Calculated properties

- V$_2$Ni intermetallic (No. 69): DFT (r2SCAN) ε$_1$ at 633 nm -6.8, ε″(633 nm) 27
- yttrium rhodium germanide (Y$_3$Rh$_2$Ge$_7$) (No. 65): DFT (r2SCAN) ε$_1$ at 633 nm -0.50, ε″(633 nm) 24
- La4 S2 Se1 Si1 (No. 10): r²SCAN+rVV10 ε$_1$ at 633 nm 2.2, ε″(633 nm) 6.4
- cesium lead chloride (Cs$_3$Pb$_2$Cl$_9$) (No. 164): r²SCAN+rVV10 ε$_1$ at 633 nm 4.0, ε″(633 nm) 0.93
- V$_8$Os intermetallic (No. 139): DFT (r2SCAN) ε$_1$ at 633 nm 5.8, ε″(633 nm) 27
- YV2Al20 (Fd-3m): DFT (r2SCAN) ε$_1$ at 633 nm -12, ε″(633 nm) 28
- thulium manganese germanide (TmMnGe) (No. 62): DFT (r2SCAN) ε$_1$ at 633 nm 5.2, ε″(633 nm) 17
- MnCoRuSb (F-43m): DFT (r2SCAN) ε$_1$ at 633 nm 15, ε″(633 nm) 14
- Ga1 Ge1 Na1 Te3 (No. 63): r²SCAN+rVV10 ε$_1$ at 633 nm 20, ε″(633 nm) 6.9
- Y3ScCSb2 (Immm): DFT (r2SCAN) ε$_1$ at 633 nm 5.7, ε″(633 nm) 6.8
- strontium manganese molybdenum oxide (Sr$_3$Mn$_2$MoO$_9$) (No. 164): r²SCAN+U ε$_1$ at 633 nm 3.5, ε″(633 nm) 4.6
- titanium oxide (Ti$_5$O) (No. 15): DFT (r2SCAN) ε$_1$ at 633 nm 2.5, ε″(633 nm) 26
- Mg$_4$PdAgAu$_2$ intermetallic (No. 166): DFT (r2SCAN) ε$_1$ at 633 nm -15, ε″(633 nm) 14
- Cu2ZrTe3 (C2/m): r²SCAN+rVV10 ε$_1$ at 633 nm 13, ε″(633 nm) 11
- lithium barium silicide (Li$_2$BaSi) (No. 59): DFT (r2SCAN) ε$_1$ at 633 nm 9.4, ε″(633 nm) 14
- Ca8Pd2Sb (C2/m): DFT (r2SCAN) ε$_1$ at 633 nm -5.5, ε″(633 nm) 8.6